DFT results

r²SCAN gives Cu₂As (P4/nmm) a Tc (μ* = 0.10) of 0.66 K and a Tc (μ* = 0.16) of 0.11 K.
r²SCAN predicts that Sr₂Ca₂Mg (I4/mmm) has a Tc (μ* = 0.10) of 0.00 K and a Tc (μ* = 0.16) of 0.00 K.
r²SCAN gives hcp Re (P6₃/mmc) a Tc (μ* = 0.10) of 7.9 K and a Tc (μ* = 0.16) of 4.7 K.
r²SCAN predicts that Ti4PdZn (P4/mmm) has a Tc (μ* = 0.10) of 0.83 K and a Tc (μ* = 0.16) of 0.13 K.
r²SCAN gives Ru₄Al₃B₂ (P4/mmm) a Tc (μ* = 0.10) of 0.13 K and a Tc (μ* = 0.16) of 0.00 K.
r²SCAN gives hexagonal Mo₅Si₃ a Tc (μ* = 0.10) of 6.0 K and a Tc (μ* = 0.16) of 2.8 K.
PBEsol with spin–orbit coupling predicts that AgAuZn₂ (Fm-3m) has a Tc (μ* = 0.10) of 0.57 K and a Tc (μ* = 0.16) of 0.13 K.
r²SCAN predicts that In2BiTe (R-3m) has a Tc (μ* = 0.10) of 2.5 K and a Tc (μ* = 0.16) of 1.2 K.
r²SCAN gives ZrTaN (P4/nmm) a Tc (μ* = 0.10) of 3.2 K and a Tc (μ* = 0.16) of 1.1 K.
r²SCAN predicts that InBi (P4/nmm) has a Tc (μ* = 0.10) of 0.70 K and a Tc (μ* = 0.16) of 0.22 K.
r²SCAN gives SrZr₄Se₈ (R-3m) a Tc (μ* = 0.10) of 1.2 K and a Tc (μ* = 0.16) of 0.32 K.
PBEsol with spin–orbit coupling gives ZrPtGa (P-62c) a Tc (μ* = 0.10) of 0.29 K and a Tc (μ* = 0.16) of 0.00 K.
PBEsol with spin–orbit coupling predicts that Mg₂Pt₅B (I4mm) has a Tc (μ* = 0.10) of 0.00 K and a Tc (μ* = 0.16) of 0.00 K.
r²SCAN gives LaMg₃ (Fm-3m) a Tc (μ* = 0.10) of 0.00 K and a Tc (μ* = 0.16) of 0.00 K.
PBEsol with spin–orbit coupling predicts that HfTi2O (Cmmm) has a Tc (μ* = 0.10) of 0.00 K and a Tc (μ* = 0.16) of 0.00 K.
r²SCAN gives Ca₂Ir₂Cu (Immm) a Tc (μ* = 0.10) of 0.00 K and a Tc (μ* = 0.16) of 0.00 K.
PBEsol with spin–orbit coupling predicts that WCoP₂ (P6₃/mmc) has a Tc (μ* = 0.10) of 1.6 K and a Tc (μ* = 0.16) of 0.36 K.
r²SCAN gives SrPd5 (P6/mmm) a Tc (μ* = 0.10) of 0.30 K and a Tc (μ* = 0.16) of 0.00 K.
PBEsol with spin–orbit coupling gives D022 TaPd3 (I4/mmm) a Tc (μ* = 0.10) of 0.00 K and a Tc (μ* = 0.16) of 0.00 K.
r²SCAN gives In₃SbTe₂ (Immm) a Tc (μ* = 0.10) of 0.69 K and a Tc (μ* = 0.16) of 0.13 K.
r²SCAN gives Mo₂Zn₉Ga₃ (P-3m1) a Tc (μ* = 0.10) of 0.41 K and a Tc (μ* = 0.16) of 0.00 K.
r²SCAN predicts that Hf2AlN MAX phase (P63/mmc) has a Tc (μ* = 0.10) of 0.27 K and a Tc (μ* = 0.16) of 0.00 K.
r²SCAN predicts that Nb4AlC3 (P63/mmc) has a Tc (μ* = 0.10) of 0.86 K and a Tc (μ* = 0.16) of 0.00 K.
r²SCAN predicts that Hf5Ge3 (P63/mcm) has a Tc (μ* = 0.10) of 0.00 K and a Tc (μ* = 0.16) of 0.00 K.